[GGA-PBE] LiNbSe3 (P4mm, tetragonal) (remark: doubtful: it relaxed to a cell whose proportions differ from the given one's by over 8%): theoretical band gap Eg = 0.00 eV
[GGA-PBEsol] orthorhombic ZnSiN2 (Pna21, orthorhombic), +2% biaxial strain in the (010) plane: theoretical band gap Eg = 2.98 eV
[r2SCANh+D4] hexagonal La2O3 (P-3m1), +3% biaxial strain in the (0001) plane, other dimensions held: theoretical band gap Eg = 4.82 eV; vs experimental value: unstrained La2O3 (P-3m1): band gap 6.0 eV
[WC] NbSSe, sheet: theoretical band gap Eg = 0.00 eV
[GGA-PBEsol] TlTi5S8 (C2/m), +2.4% biaxial strain in the (001) plane, other dimensions held: theoretical band gap Eg = 0.00 eV
[GW (G0W0@PBE)] BiTaO4 (Cmmm, orthorhombic), started as P2/m: theoretical band gap Eg = 2.76 eV; vs experimental value: BiTaO4 (phase not stated): band gap 2.7 eV
[HSE06] La2YLuO6 (P3m1, trigonal), +1.5% uniaxial strain along [11-20]: theoretical band gap Eg = 5.04 eV
[GW (G0W0@PBEsol)] Al4PAs2Sb (R3m, rhombohedral): theoretical band gap Eg = 1.08 eV
[rev-vdW-DF2] Sn2CdO3 (P4/nmm), on the lattice of Sn2ZnO3: theoretical band gap Eg = 0.00 eV
[PBE+D3] AuZn2Ga2 (Ccc2): theoretical band gap Eg = 0.00 eV
[HSE06@PBE] zinc-blende ZnS (F-43m, cubic): theoretical band gap Eg = 3.15 eV; vs experimental value: band gap 3.54 eV (zincblende, 300 K, direct)
[AM05] HfZrO4 (P-4m2, tetragonal): theoretical band gap Eg = 4.17 eV